{"compound": "low-cristobalite SiO2 (101) facet carrying trimethylsilyloxy groups at 2.4/nm² and OH at 2.4/nm²", "system": "C atom (in a molecule with no bond to the surface; bonded to H, C and N; one of 2 alike) of intact adsorbed 1,3-dimethylimidazol-2-ylidene, θ = 0.61 nm⁻²", "method": "HSE06 ΔSCF on r2SCAN+rVV10 geometries", "remark": "its lab check passed, but had no case like this; one of several forms of this termination", "C 1s binding energy (referenced to the vacuum level of the adsorbate-free surface, calibrated to one measured line) [eV]": 291.04}
{"compound": "bare (-111) surface of monoclinic HfO2", "system": "C atom (bonded to 3 H and Si; one of 3 alike) of intact adsorbed SiMe3(OMe), θ = 0.76 nm⁻²", "method": "r2SCAN ΔSCF on r2SCAN+rVV10 geometries", "remark": "its lab check passed, but had no case like this", "C 1s binding energy (referenced to the vacuum level of the adsorbate-free surface, calibrated to one measured line) [eV]": 290.17}